{"compound": "monoclinic (P21/c) ZrO2 with Y on 3.12% of the cation sites and Cl on 1.56% of the anion sites", "system": "stress-free, one quasi-random Zr31YO63Cl cell", "method": "r2SCAN+rVV10", "ECN of Cl": 3.3, "average bond length lav of Cl [Å]": 2.540}